First-principles data

1. self-supporting (101)-cut sheet of tetragonal anatase (I41/amd) TiO$_2$ made up of 6 layers of cations, 2×1 cell, bare, doped with 2 Al for Ti and 1 O vacancy per 39 Å² cell, dopants in the second cation layer: PBEsol on r2SCAN+rVV10 geometries (remark: the same calculation in r2SCAN+rVV10 missed its lab check) E(Al in the given layer) − E(Al at the film center) -0.058 eV per Al